{"formula": "ferroelectric orthorhombic HfO₂", "case": "pair made of a substitutional La impurity at the Hf site and a substitutional Y impurity at the Hf site, charge -1, spin 1/2, about C1 symmetry, nucleus: Hf with 7 O at 2.03 to 2.27 Å, 2.06 Å from the atom with the most spin", "xc": "PBEsol on HSE06 geometries", "remark": "this charge is never the stable one; the electron may be partly the host's own; the isotropic part lacks core polarization", "A_iso(¹⁷⁷Hf) [MHz]": -17.9, "dipolar ¹⁷⁷Hf hyperfine coupling constant T (A∥ = a_iso + 2T) [MHz]": -0.56}
{"formula": "ordered Hf₀.₅Zr₀.₅O₂", "sg": "No. 7", "case": "pair made of a substitutional Sr impurity at the Hf site and a missing O atom, polar orthorhombic phase, Hf and Zr in alternate (001) planes, charge -1, spin 1/2, on the O site with 2 Hf and 1 Zr at a mean 2.11 Å, about C1 symmetry, nucleus: Hf with 6 O at 2.03 to 2.22 Å, 3.59 Å from the atom with the most spin", "xc": "r2SCAN on HSE06 geometries", "remark": "the isotropic part lacks core polarization", "A_iso(¹⁷⁷Hf) [MHz]": 70.1, "dipolar ¹⁷⁷Hf hyperfine coupling constant T (A∥ = a_iso + 2T) [MHz]": 8.88}
{"formula": "zircon-type HfSiO₄", "case": "pair made of a substitutional N impurity at the O site and a substitutional N impurity at the O site, charge +1, spin 1/2, about C1 symmetry, nucleus: Hf with 7 O at 2.09 to 2.28 Å and 1 N at 2.39 Å, 3.27 Å from the atom with the most spin", "xc": "r2SCAN on HSE06 geometries", "remark": "a lower, rearranged state exists; the isotropic part lacks core polarization", "A_iso(¹⁷⁷Hf) [MHz]": 42.3, "dipolar ¹⁷⁷Hf hyperfine coupling constant T (A∥ = a_iso + 2T) [MHz]": 5.04}